{"formula": "InGaZnO4", "sg": "R3m", "case": "cadmium replacing indium, substitution level 1/4", "xc": "optPBE-vdW", "total spin moment per cell [Bohr magnetons]": 0.991, "largest local magnetic moment (spin contribution) [Bohr magnetons]": 0.124}
{"formula": "rhombohedral KNbO3", "case": "calcium replacing niobium, substitution level 1/7", "xc": "r²SCAN", "total spin moment per cell [Bohr magnetons]": 3, "largest local magnetic moment (spin contribution) [Bohr magnetons]": 0.672}
{"formula": "CsLiFeS2", "sg": "Cmme", "case": "bromine replacing sulfur, substitution level 1/12", "xc": "N12", "total spin moment per cell [Bohr magnetons]": 23, "largest local magnetic moment (spin contribution) [Bohr magnetons]": 3.158}
{"formula": "Ca2MnSnSe4", "sg": "P2/m", "case": "neutral manganese vacancy, supercell size: 32 atoms", "xc": "r²SCAN", "total spin moment per cell [Bohr magnetons]": 13, "largest local magnetic moment (spin contribution) [Bohr magnetons]": 4.604}
{"formula": "Li2TlAlSe4", "sg": "I-4", "case": "neutral aluminum vacancy, supercell size: 40 atoms", "xc": "GGA-PBEsol", "total spin moment per cell [Bohr magnetons]": 1, "largest local magnetic moment (spin contribution) [Bohr magnetons]": 0.195}
{"formula": "MgO", "sg": "Fm-3m", "case": "Rh substituting for Mg, 1 in 27", "xc": "r²SCAN", "total spin moment per cell [Bohr magnetons]": 1, "largest local magnetic moment (spin contribution) [Bohr magnetons]": 0.737}
{"formula": "Mg2Cd2S3Te", "sg": "P3m1", "case": "Sb substituting for Te, 1 in 4", "xc": "r²SCAN", "remark": "doubtful: the moment doesn't fit the electron count, so bands are partly filled on this k-mesh", "total spin moment per cell [Bohr magnetons]": 0.556, "largest local magnetic moment (spin contribution) [Bohr magnetons]": 0.167}
{"formula": "BaTiAs2O8", "sg": "P-3", "case": "neutral antisite titanium on the arsenic sublattice, supercell size: 36 atoms", "xc": "OFR2", "total spin moment per cell [Bohr magnetons]": 1, "largest local magnetic moment (spin contribution) [Bohr magnetons]": 0.138}
{"formula": "MgLa2SiO6", "sg": "R-3", "case": "copper replacing magnesium, substitution level 1/7", "xc": "r2SCAN+rVV10", "total spin moment per cell [Bohr magnetons]": 1, "largest local magnetic moment (spin contribution) [Bohr magnetons]": 0.696}
{"formula": "La6SiGe2Se3", "sg": "C2/m", "case": "neutral germanium vacancy, supercell size: 36 atoms", "xc": "HSE06", "remark": "doubtful: a missing or small moment may come from starting with too little spin, or none", "total spin moment per cell [Bohr magnetons]": 0.000, "largest local magnetic moment (spin contribution) [Bohr magnetons]": 0.001}
{"formula": "AgCuF6", "sg": "P312", "case": "neutral fluorine vacancy, supercell size: 24 atoms", "xc": "r2SCAN+D4", "total spin moment per cell [Bohr magnetons]": 1, "largest local magnetic moment (spin contribution) [Bohr magnetons]": 1.054}
{"formula": "SrIn2N2", "sg": "P63/mmc", "case": "neutral indium vacancy, supercell size: 40 atoms", "xc": "HLE17", "remark": "doubtful: the moment doesn't fit the electron count, so bands are partly filled on this k-mesh", "total spin moment per cell [Bohr magnetons]": 1.188, "largest local magnetic moment (spin contribution) [Bohr magnetons]": 0.315}
{"formula": "NaBa3BiO6", "sg": "R-3c", "case": "F substituting for O, 1 in 24", "xc": "optPBE-vdW", "total spin moment per cell [Bohr magnetons]": 0.999, "largest local magnetic moment (spin contribution) [Bohr magnetons]": 0.164}
{"formula": "TiMo3C2N2", "sg": "P3m1", "case": "neutral antisite titanium on the molybdenum sublattice (site 1 of 3), supercell size: 32 atoms", "xc": "HSEsol", "total spin moment per cell [Bohr magnetons]": 4.551, "largest local magnetic moment (spin contribution) [Bohr magnetons]": 0.550}
{"formula": "FeGe2", "sg": "I4/mcm", "case": "Cr substituting for Ge, 1 in 16", "xc": "HSE06", "remark": "doubtful", "total spin moment per cell [Bohr magnetons]": 18.42}
{"formula": "CsZnInCl6", "sg": "P312", "case": "neutral chlorine vacancy, supercell size: 27 atoms", "xc": "LDA", "total spin moment per cell [Bohr magnetons]": 1, "largest local magnetic moment (spin contribution) [Bohr magnetons]": 0.242}
{"formula": "β-K2SO4-type Ba2SiO4", "case": "vanadium replacing silicon, substitution level 1/4", "xc": "AK13", "total spin moment per cell [Bohr magnetons]": 0.999, "largest local magnetic moment (spin contribution) [Bohr magnetons]": 0.932}
{"formula": "HfGeO4", "sg": "I41/a", "case": "Zn substituting for Ge, 1 in 4", "xc": "GGA-PBEsol", "total spin moment per cell [Bohr magnetons]": 2, "largest local magnetic moment (spin contribution) [Bohr magnetons]": 0.271}
{"formula": "InSeO3F", "sg": "P21/m", "case": "hydrogen replacing oxygen (2-fold site), substitution level 1/12", "xc": "r²SCAN", "total spin moment per cell [Bohr magnetons]": 1, "largest local magnetic moment (spin contribution) [Bohr magnetons]": 0.195}
{"formula": "SO3", "sg": "P21/c", "case": "antimony replacing sulfur, substitution level 1/8", "xc": "MS0", "total spin moment per cell [Bohr magnetons]": 1, "largest local magnetic moment (spin contribution) [Bohr magnetons]": 0.713}
{"formula": "InAlPSb", "sg": "R3m", "case": "neutral phosphorus vacancy (next to 3 Al and 1 In), supercell size: 32 atoms", "xc": "HSE06", "remark": "doubtful", "total spin moment per cell [Bohr magnetons]": 0.500, "largest local magnetic moment (spin contribution) [Bohr magnetons]": 0.179}
{"formula": "SnHgS2", "sg": "P3m1", "case": "bismuth replacing sulfur (site 1 of 2), substitution level 1/18", "xc": "r2SCANh", "remark": "doubtful", "total spin moment per cell [Bohr magnetons]": 1}
{"formula": "FeTi2O5", "sg": "P-1", "case": "neutral oxygen vacancy (next to 1 Fe and 3 Ti), supercell size: 32 atoms", "xc": "GGA-PBEsol", "remark": "doubtful: the moment doesn't fit the electron count, so bands are partly filled on this k-mesh", "total spin moment per cell [Bohr magnetons]": 0.641, "largest local magnetic moment (spin contribution) [Bohr magnetons]": 3.313}
{"formula": "LiBaBO3", "sg": "P21/c", "case": "zinc replacing boron, dopant: Zn, 25%", "xc": "LDA", "total spin moment per cell [Bohr magnetons]": 1, "largest local magnetic moment (spin contribution) [Bohr magnetons]": 0.245}
{"formula": "α-V2O5", "sg": "Pmmn", "case": "Y substituting for V, 1 in 8", "xc": "MS1", "total spin moment per cell [Bohr magnetons]": 0.000, "largest local magnetic moment (spin contribution) [Bohr magnetons]": 0.408}
{"formula": "In5GaP2Sb4", "sg": "Pmm2", "case": "Cd substituting for In (site 4 of 5), 1 in 10", "xc": "rMS-RPBEl", "remark": "doubtful", "total spin moment per cell [Bohr magnetons]": 0.159, "largest local magnetic moment (spin contribution) [Bohr magnetons]": 0.027}
{"formula": "Cu2CdSiSe2Te2", "sg": "C2", "case": "Sb substituting for Si, 1 in 5", "xc": "GGA-PBEsol", "remark": "doubtful", "total spin moment per cell [Bohr magnetons]": 0.498, "largest local magnetic moment (spin contribution) [Bohr magnetons]": 0.060}
{"formula": "In2S3", "sg": "R-3c", "case": "Cu substituting for In, 1 in 12", "xc": "vdW-DF2", "total spin moment per cell [Bohr magnetons]": 1.999, "largest local magnetic moment (spin contribution) [Bohr magnetons]": 0.477}
{"formula": "CuAlBr4", "sg": "P-42c", "case": "Sn substituting for Al, 1 in 4", "xc": "LDA", "remark": "doubtful", "total spin moment per cell [Bohr magnetons]": 0.000, "largest local magnetic moment (spin contribution) [Bohr magnetons]": 0.000}
{"formula": "CaV2O5", "sg": "Pmmn", "case": "manganese replacing vanadium, substitution level 1/8", "xc": "GGA-PBEsol", "remark": "doubtful: the moment doesn't fit the electron count, so bands are partly filled on this k-mesh", "total spin moment per cell [Bohr magnetons]": 3.148, "largest local magnetic moment (spin contribution) [Bohr magnetons]": 2.926}
{"formula": "Ba2Nb2O7", "sg": "Cmc21", "case": "Hf substituting for Nb (6-fold site), 1 in 8", "xc": "TASK", "total spin moment per cell [Bohr magnetons]": 1.021, "largest local magnetic moment (spin contribution) [Bohr magnetons]": 0.463}
{"formula": "Ti3GeO8", "sg": "Cmmm", "case": "neutral titanium vacancy (site 2 of 2), supercell size: 24 atoms", "xc": "vdW-DF-C09", "remark": "doubtful: the moment doesn't fit the electron count, so bands are partly filled on this k-mesh", "total spin moment per cell [Bohr magnetons]": 3.454, "largest local magnetic moment (spin contribution) [Bohr magnetons]": 0.803}